CaCl2 (space group P-62m) by DD-RSH-CAM → theoretical excess of the least direct gap over the band gap by DD-RSH-CAM 0.06 eV
WZ AlAs by DD-RSH-CAM with spin-orbit coupling → theoretical excess of the least direct gap over the band gap by DD-RSH-CAM 0.15 eV
Zn4Te3S (space group I-42m) by DD-RSH-CAM with spin-orbit coupling → theoretical excess of the least direct gap over the band gap by DD-RSH-CAM 0.00 eV
beta-MgCl2 (space group P-3m1) by DD-RSH-CAM → theoretical excess of the least direct gap over the band gap by DD-RSH-CAM 0.00 eV
Sc2Cl3 (space group C2/m) by DD-RSH-CAM → theoretical excess of the least direct gap over the band gap by DD-RSH-CAM 0.05 eV
Li2In2GeSe6 (space group Cc) by DD-RSH-CAM with spin-orbit coupling → theoretical excess of the least direct gap over the band gap by DD-RSH-CAM 0.00 eV
LiAlSiS4 (space group I-4) by DD-RSH-CAM → theoretical excess of the least direct gap over the band gap by DD-RSH-CAM 0.18 eV
CaSO4 (space group I4_1/amd) by DD-RSH-CAM → theoretical excess of the least direct gap over the band gap by DD-RSH-CAM 0.00 eV
Al3PSe3 (space group Cc) by DD-RSH-CAM with spin-orbit coupling → theoretical excess of the least direct gap over the band gap by DD-RSH-CAM 0.00 eV
LiZn2AlS4 (space group I-4) by DD-RSH-CAM with spin-orbit coupling → theoretical excess of the least direct gap over the band gap by DD-RSH-CAM 0.00 eV
NaLiAl2Te4 (space group I-4) by DD-RSH-CAM with spin-orbit coupling → theoretical excess of the least direct gap over the band gap by DD-RSH-CAM 0.00 eV
CdZnS2 (space group Pmc2_1) by DD-RSH-CAM with spin-orbit coupling → theoretical excess of the least direct gap over the band gap by DD-RSH-CAM 0.00 eV
RbAgC2 (space group P4/mmm) by DD-RSH-CAM with spin-orbit coupling → theoretical excess of the least direct gap over the band gap by DD-RSH-CAM 0.21 eV
wurtzstannite Cu2ZnSiSe4 by DD-RSH-CAM with spin-orbit coupling → theoretical excess of the least direct gap over the band gap by DD-RSH-CAM 0.00 eV
NaInS2 (space group R-3m) by DD-RSH-CAM with spin-orbit coupling → theoretical excess of the least direct gap over the band gap by DD-RSH-CAM 0.23 eV
Zn3H2Cl4 (space group Fdd2) by DD-RSH-CAM with spin-orbit coupling → theoretical excess of the least direct gap over the band gap by DD-RSH-CAM 0.14 eV
LiCuAl2Se4 (space group Pc) by DD-RSH-CAM with spin-orbit coupling → theoretical excess of the least direct gap over the band gap by DD-RSH-CAM 0.00 eV
laffittite (AgHgAsS3) by DD-RSH-CAM with spin-orbit coupling → theoretical excess of the least direct gap over the band gap by DD-RSH-CAM 0.19 eV
Zn2P2Se6 (space group R-3) by DD-RSH-CAM with spin-orbit coupling → theoretical excess of the least direct gap over the band gap by DD-RSH-CAM 0.20 eV
fluorite-type SrF2 by DD-RSH-CAM with spin-orbit coupling → theoretical excess of the least direct gap over the band gap by DD-RSH-CAM 0.03 eV
Ba(NH2)2 (space group C2/m) by DD-RSH-CAM with spin-orbit coupling → theoretical excess of the least direct gap over the band gap by DD-RSH-CAM 0.03 eV
Ba2PBr (space group P6_3/mmc) by DD-RSH-CAM with spin-orbit coupling → theoretical excess of the least direct gap over the band gap by DD-RSH-CAM 0.00 eV
Cs2SBr6 (space group Fm-3m) by DD-RSH-CAM with spin-orbit coupling → theoretical excess of the least direct gap over the band gap by DD-RSH-CAM 0.19 eV
Cs2SbBrCl4 (space group I4mm) by DD-RSH-CAM with spin-orbit coupling → theoretical excess of the least direct gap over the band gap by DD-RSH-CAM 0.33 eV
cubic CaHfF6 by DD-RSH-CAM with spin-orbit coupling → theoretical excess of the least direct gap over the band gap by DD-RSH-CAM 0.00 eV
SrCaHf2O6 (space group R3) by DD-RSH-CAM with spin-orbit coupling → theoretical excess of the least direct gap over the band gap by DD-RSH-CAM 0.07 eV
CaBe2F6 (space group P2) by DD-RSH-CAM → theoretical excess of the least direct gap over the band gap by DD-RSH-CAM 0.09 eV
LiBH4 (space group Cc) by DD-RSH-CAM → theoretical excess of the least direct gap over the band gap by DD-RSH-CAM 0.66 eV
demicheleite-(Cl) (BiSCl) by DD-RSH-CAM with spin-orbit coupling → theoretical excess of the least direct gap over the band gap by DD-RSH-CAM 0.10 eV
K5AgP2 (space group R-3m) by DD-RSH-CAM with spin-orbit coupling → theoretical excess of the least direct gap over the band gap by DD-RSH-CAM 0.16 eV
MgH(BH4) (space group Pbcm) by DD-RSH-CAM → theoretical excess of the least direct gap over the band gap by DD-RSH-CAM 0.08 eV
Sr3Lu4O9 (space group C2/m) by DD-RSH-CAM with spin-orbit coupling → theoretical excess of the least direct gap over the band gap by DD-RSH-CAM 0.03 eV